Computed values

amorphous InGaZnO4 cooled from the melt at 270 K/ps, O atom (neighbours Ga at 1.86 Å (which has 4 O), Zn at 2.05 Å (5 O), Ga at 2.06 Å (3 O), In at 2.36 Å (5 O); 2.63 Å from the defect) at an O vacancy (charge 0; the missing O was bonded to 2 In, 1 Ga and 1 Zn; nearest metals Ga at 1.5 Å, Zn at 2.2 Å, In at 2.3 Å, In at 2.8 Å and Ga at 3.3 Å), 1 eV broadening, energy scale calibrated to ZnO's measured peak; r2SCAN with half a core hole (remark: such values missed their lab check; a learned potential made the glass); onset of the O K-edge absorption (where the cross-section reaches 0.25 Mb): 531.47 eV; centroid of the O K-edge absorption (over 528 to 548 eV): 538.60 eV; peak energy of the O K-edge absorption (1st of 2 peaks): 537.0 eV; peak energy of the O K-edge absorption (2nd of 2 peaks): 540.4 eV
amorphous In-Ga-O with In:Ga = 1:1, O atom (neighbours Ga at 1.92 Å (which has 5 O), In at 2.08 Å (5 O), In at 2.10 Å (5 O)), defect-free, quenched sample 6, 1 eV broadening, energy scale calibrated to ZnO's measured peak; r2SCAN with half a core hole (remark: such values missed their lab check; a learned potential made the glass); onset of the O K-edge absorption (where the cross-section reaches 0.25 Mb): 531.35 eV; centroid of the O K-edge absorption (over 528 to 548 eV): 538.83 eV; peak energy of the O K-edge absorption (1st of 2 peaks): 533.5 eV; peak energy of the O K-edge absorption (2nd of 2 peaks): 540.1 eV
amorphous InGaZnO_x (In/Ga/Zn molar ratio 10/1/1), O atom (of those within 4 Å) whose 1s level changes most at an O vacancy (charge +2); LAK with a full core hole on r2SCAN geometries (remark: such values missed their lab check; a learned potential made the glass; some sites aren't minima in HSE06; some sites include a lasting rearrangement of the glass); onset of the O K-edge absorption (where the cross-section reaches 0.25 Mb, with 1 eV broadening, calibrated to ZnO's measured peak, mean over the 8 sites where it's bonded to 3 In and 1 Zn): 531.14 eV; onset of the O K-edge absorption (where the cross-section reaches 0.25 Mb, with 1 eV broadening, calibrated to ZnO's measured peak, mean over the 10 sites where it's bonded to 4 In): 531.28 eV; centroid of the O K-edge absorption (over 528 to 548 eV, with 1 eV broadening, calibrated to ZnO's measured peak, mean over 33 sites): 538.20 eV; centroid of the O K-edge absorption (over 528 to 548 eV, with 1 eV broadening, calibrated to ZnO's measured peak, lowest of 33 sites): 537.64 eV; centroid of the O K-edge absorption (over 528 to 548 eV, with 1 eV broadening, calibrated to ZnO's measured peak, highest of 33 sites): 538.71 eV; scatter (1σ) of the centroid of the O K-edge absorption (over 33 sites): 0.25 eV
amorphous Ga-Zn-O with Ga:Zn = 5:1, O atom (neighbours Ga at 1.84 Å (which has 4 O), Ga at 1.85 Å (4 O), Zn at 2.10 Å (4 O)), defect-free, quenched sample 2, 1 eV broadening, energy scale calibrated to ZnO's measured peak; r2SCAN with a full core hole (remark: such values missed their lab check; a learned potential made the glass); onset of the O K-edge absorption (where the cross-section reaches 0.25 Mb): 532.60 eV; centroid of the O K-edge absorption (over 528 to 548 eV): 538.61 eV; peak energy of the O K-edge absorption (1st of 3 peaks): 534.3 eV; peak energy of the O K-edge absorption (2nd of 3 peaks): 537.1 eV; peak energy of the O K-edge absorption (3rd of 3 peaks): 543.6 eV
amorphous In-Zn-O with In:Zn = 2:1, mean spectrum of 8 random O atoms, defect-free, quenched sample 6, 1 eV broadening, energy scale calibrated to ZnO's measured peak; r2SCAN with half a core hole (remark: such values missed their lab check; a learned potential made the glass); onset of the O K-edge absorption (where the cross-section reaches 0.25 Mb): 531.50 eV; centroid of the O K-edge absorption (over 528 to 548 eV): 538.46 eV; peak energy of the O K-edge absorption (1st of 2 peaks): 533.7 eV; peak energy of the O K-edge absorption (2nd of 2 peaks): 537.3 eV
amorphous In-Ga-O with In:Ga = 1:5, O atom (neighbours Ga at 1.88 Å (which has 4 O), Ga at 2.08 Å (6 O), In at 2.25 Å (6 O), In at 2.40 Å (6 O)), defect-free, quenched sample 2, 1 eV broadening, energy scale calibrated to ZnO's measured peak; LAK with a full core hole on r2SCAN geometries (remark: such values missed their lab check; a learned potential made the glass); onset of the O K-edge absorption (where the cross-section reaches 0.25 Mb): 532.12 eV; centroid of the O K-edge absorption (over 528 to 548 eV): 538.36 eV; peak energy of the O K-edge absorption (1st of 3 peaks): 534.0 eV; peak energy of the O K-edge absorption (2nd of 3 peaks): 538.3 eV; peak energy of the O K-edge absorption (3rd of 3 peaks): 540.4 eV
amorphous Ga-Zn-O with Ga:Zn = 1:1, O atom (neighbours Ga at 1.83 Å (which has 4 O), Ga at 1.86 Å (4 O), Zn at 1.94 Å (4 O)), defect-free, quenched sample 4, 1 eV broadening, energy scale calibrated to ZnO's measured peak; LAK with a full core hole on r2SCAN geometries (remark: such values missed their lab check; a learned potential made the glass); onset of the O K-edge absorption (where the cross-section reaches 0.25 Mb): 532.61 eV; centroid of the O K-edge absorption (over 528 to 548 eV): 538.71 eV; peak energy of the O K-edge absorption (1st of 3 peaks): 535.7 eV; peak energy of the O K-edge absorption (2nd of 3 peaks): 537.4 eV; peak energy of the O K-edge absorption (3rd of 3 peaks): 543.8 eV
amorphous InGaZnO_x (In/Ga/Zn molar ratio 1/4/1), O atom (neighbours Ga at 1.89 Å (which has 4 O), Ga at 1.94 Å (4 O), Ga at 2.00 Å (6 O), Zn at 2.26 Å (5 O)), defect-free, quenched sample 8, 1 eV broadening, energy scale calibrated to ZnO's measured peak; r2SCAN with a full core hole (remark: such values missed their lab check; a learned potential made the glass); onset of the O K-edge absorption (where the cross-section reaches 0.25 Mb): 532.88 eV; centroid of the O K-edge absorption (over 528 to 548 eV): 538.84 eV; peak energy of the O K-edge absorption (1st of 2 peaks): 534.5 eV; peak energy of the O K-edge absorption (2nd of 2 peaks): 539.6 eV
amorphous Ga-Zn-O with Ga:Zn = 1:5, O atom (neighbours Ga at 1.90 Å (which has 4 O), Ga at 2.02 Å (5 O), Zn at 2.06 Å (4 O), Zn at 2.12 Å (4 O); 3.36 Å from the defect) at an O vacancy (charge +2; the missing O was bonded to 1 Ga and 2 Zn; nearest metals Zn at 1.8 Å, Zn at 1.8 Å, Ga at 2.9 Å, Zn at 3.1 Å and Zn at 3.5 Å), 1 eV broadening, energy scale calibrated to ZnO's measured peak; r2SCAN with a full core hole (remark: such values missed their lab check; a learned potential made the glass); onset of the O K-edge absorption (where the cross-section reaches 0.25 Mb): 532.16 eV; centroid of the O K-edge absorption (over 528 to 548 eV): 538.57 eV; peak energy of the O K-edge absorption (1st of 3 peaks): 533.8 eV; peak energy of the O K-edge absorption (2nd of 3 peaks): 536.9 eV; peak energy of the O K-edge absorption (3rd of 3 peaks): 539.3 eV
amorphous InGaZnO_x (In/Ga/Zn molar ratio 3/1/1), O atom (of a hydroxyl; neighbours In at 2.23 Å (which has 6 O), In at 2.24 Å (6 O), Zn at 2.34 Å (6 O); H at 0.974 Å; 0.97 Å from the defect) at interstitial H (charge +1; as a hydroxyl; nearest metals In at 2.4 Å, Zn at 2.5 Å, Zn at 2.6 Å, In at 2.6 Å and In at 2.6 Å), 1 eV broadening, energy scale calibrated to ZnO's measured peak; r2SCAN with half a core hole (remark: such values missed their lab check; a learned potential made the glass); onset of the O K-edge absorption (where the cross-section reaches 0.25 Mb): 533.12 eV; centroid of the O K-edge absorption (over 528 to 548 eV): 539.94 eV; peak energy of the O K-edge absorption (1st of 2 peaks): 535.3 eV; peak energy of the O K-edge absorption (2nd of 2 peaks): 541.0 eV
amorphous InGaZnO_x (In/Ga/Zn molar ratio 1/2/1), O atom (neighbours Ga at 1.94 Å (which has 5 O), Ga at 1.98 Å (5 O), Zn at 1.99 Å (4 O), Zn at 2.48 Å (4 O); 2.53 Å from the defect) at an O vacancy (charge 0; the missing O was bonded to 1 In and 2 Zn; nearest metals Zn at 1.6 Å, In at 1.6 Å, Zn at 1.9 Å, Ga at 3.4 Å and Ga at 3.6 Å), 1 eV broadening, energy scale calibrated to ZnO's measured peak; r2SCAN with a full core hole (remark: such values missed their lab check; a learned potential made the glass); onset of the O K-edge absorption (where the cross-section reaches 0.25 Mb): 531.92 eV; centroid of the O K-edge absorption (over 528 to 548 eV): 538.27 eV; peak energy of the O K-edge absorption (1st of 4 peaks): 533.5 eV; peak energy of the O K-edge absorption (2nd of 4 peaks): 534.9 eV; peak energy of the O K-edge absorption (3rd of 4 peaks): 540.5 eV; peak energy of the O K-edge absorption (4th of 4 peaks): 542.9 eV
amorphous Ga-Zn oxide (Ga:Zn = 1:2), O atom (of a hydroxyl; neighbours Ga at 1.88 Å (which has 4 O), Zn at 1.98 Å (4 O), Zn at 2.24 Å (5 O); H at 1.003 Å; 1.0 Å from the defect) at interstitial H (charge +1; as a hydroxyl; nearest metals Ga at 2.4 Å, Zn at 2.5 Å, Zn at 2.5 Å, Zn at 2.6 Å and Zn at 2.8 Å), 1 eV broadening, energy scale calibrated to ZnO's measured peak; r2SCAN with half a core hole (remark: such values missed their lab check; a learned potential made the glass; includes a lasting rearrangement of the glass); onset of the O K-edge absorption (where the cross-section reaches 0.25 Mb): 534.34 eV; centroid of the O K-edge absorption (over 528 to 548 eV): 540.40 eV; peak energy of the O K-edge absorption (1st of 2 peaks): 537.1 eV; peak energy of the O K-edge absorption (2nd of 2 peaks): 540.9 eV
amorphous InGaZnO_x (In/Ga/Zn molar ratio 2/1/3), O atom (neighbours Zn at 1.93 Å (which has 4 O), Zn at 1.93 Å (4 O), Zn at 1.93 Å (4 O)), defect-free, quenched sample 2, 1 eV broadening, energy scale calibrated to ZnO's measured peak; LAK with a full core hole on r2SCAN geometries (remark: such values missed their lab check; a learned potential made the glass); onset of the O K-edge absorption (where the cross-section reaches 0.25 Mb): 531.54 eV; centroid of the O K-edge absorption (over 528 to 548 eV): 538.35 eV; peak energy of the O K-edge absorption (1st of 2 peaks): 536.7 eV; peak energy of the O K-edge absorption (2nd of 2 peaks): 540.3 eV